- WTaN2(11-20) [P-6m2], 8.7 Å film: PET-MAD-S 1.6 (machine-learned potential) γ_surf 2.35 J/m^2
- rock-salt InN(001) [Fm-3m], 14.1 Å film: PBE γ_surf 0.75 J/m^2
- Mg2SSe(11-20) [P3m1], 8.3 Å film: PBEsol (remark: doubtful: it includes the strain energy of another functional's geometry) γ_surf 0.58 J/m^2
- Cu [Fm-3m], (110) surface, 8.8 Å film: LDA (remark: doubtful: it includes the strain energy of another functional's geometry) γ_surf 2.29 J/m^2; vs lab value: Cu (Fm-3m): mean surface energy 1.7 J/m² (solid-vapor)
- t-ZrO2(100), 9.0 Å film: vdW-DF-cx (remark: doubtful: it includes the strain energy of another functional's geometry) γ_surf 1.71 J/m^2; vs lab value: ZrO2 (tetragonal, P42/nmc): mean surface energy 0.9 J/m² (powder, nanostructure, surface enthalpy, nanocrystalline, area from XRD crystallite size, oxide melt solution calorimetry)
- CdMgSSe(11-20) [P3m1], 4.2 Å film: PBE (remark: doubtful: it includes the strain energy of another functional's geometry) γ_surf 0.32 J/m^2
- B3N2As [Imm2], (100) surface, 7.1 Å film: PBE γ_surf 0.26 J/m^2
- AlGaP2(010) [Pmc2_1], 20.2 Å film: PBE+D3 (remark: doubtful: it includes the strain energy of another functional's geometry) γ_surf 0.84 J/m^2
- PbCdSeTe(11-20) [P3m1], 4.6 Å film: PBE γ_surf 0.14 J/m^2
- Al2O3 [R3m], (11-20) surface, 9.0 Å film: SCAN (remark: doubtful: it includes the strain energy of another functional's geometry) γ_surf 1.77 J/m^2; vs lab value: Al2O3 (phase not stated): mean surface energy 0.905 J/m² (polycrystal)
- LuGa3 [Pm-3m], (111) surface, 7.2 Å film: PBEsol γ_surf 1.15 J/m^2
- AlBAs2(11-20) [R3m], 5.5 Å film: LAK (remark: doubtful: it includes the strain energy of another functional's geometry) γ_surf 0.72 J/m^2
- AuHf2(001) [I4/mmm], 5.9 Å film: LDA (remark: doubtful: it includes the strain energy of another functional's geometry) γ_surf 2.97 J/m^2
- SrCaO4(100) [I422], 7.3 Å film: PET-OMAD-S (machine-learned potential) γ_surf 0.99 J/m^2
- CaPd2Ge2 [I4/mmm], (100) surface, 8.7 Å film: PET-OMat-S (machine-learned potential) γ_surf 0.84 J/m^2
- PtNi(11-20) [P-6m2], 8.0 Å film: PET-OMat-S (machine-learned potential) γ_surf 2.22 J/m^2
- AlTa(11-20) [P-6m2], 7.3 Å film: r2SCAN (remark: doubtful: it includes the strain energy of another functional's geometry) γ_surf 2.25 J/m^2
- Hg2Ca3(100) [P4/mbm], 8.4 Å film: PET-OMAD-S (machine-learned potential) γ_surf 0.66 J/m^2
- fluorite CdF2 [Fm-3m], (111) surface, 9.5 Å film: PBEsol (remark: doubtful: it includes the strain energy of another functional's geometry) γ_surf 0.44 J/m^2
- AlGaInAs3(11-20) [P3m1], 8.2 Å film: r2SCAN+rVV10 (remark: doubtful: it includes the strain energy of another functional's geometry) γ_surf 0.77 J/m^2
- Zn3MgO4(11-20) [R3m], 8.1 Å film: r2SCAN γ_surf 1.24 J/m^2
- MgZnSe2 [P63mc], (10-10) surface, 10.8 Å film: LDA γ_surf 0.64 J/m^2
- InSc2YN4(100) [I4/mmm], 4.6 Å film: RPBE (remark: doubtful: it includes the strain energy of another functional's geometry) γ_surf 0.69 J/m^2
- Al4P3As [Cm], (010) surface, 5.9 Å film: PBEsol γ_surf 0.99 J/m^2
- Al3Ir(010) [C2/m], 7.3 Å film: PBEsol γ_surf 1.71 J/m^2
- Li2ClI(11-20) [R-3m], 6.0 Å film: PBE γ_surf 0.19 J/m^2
- AlAsN2O(010) [Cc], 8.7 Å film: SevenNet-0 (machine-learned potential) γ_surf 1.44 J/m^2
- Zn2CdMgS4(11-20) [P3m1], 9.8 Å film: PBEsol γ_surf 0.44 J/m^2
- Al4GaP5(11-20) [R3m], 7.8 Å film: PBE+D4 (remark: doubtful: it includes the strain energy of another functional's geometry) γ_surf 1.14 J/m^2
- FeMoP(010) [Pnma], 5.5 Å film: MACE-MPA-0 (machine-learned potential) γ_surf 2.57 J/m^2
- In3PAs2(010) [Imm2], 12.7 Å film: PET-OMAD-S (machine-learned potential) γ_surf 0.53 J/m^2
- IrPtSi2 [P21/m], (010) surface, 7.1 Å film: PBEsol γ_surf 2.17 J/m^2